First-principles data

r2SCAN+D4 predicts that Bi5 S1 Sb1 Te8 [Cm, no. 8] (remark: doubtful: it includes the strain energy of another functional's geometry) has a formation energy referenced to the Cm phases of Bi$_{5}$SbTe$_{9}$ and Bi$_{5}$SbS$_{9}$ of 12.26 meV atom⁻¹.